| Crystal | Space group | Functional | net magnetization [μB/atom] |
|---|---|---|---|
| Ca3Al | Pm-3m | r2SCAN | 0.20 |
| marcasite-type RuP2 | - | HSE06 | 0.00 |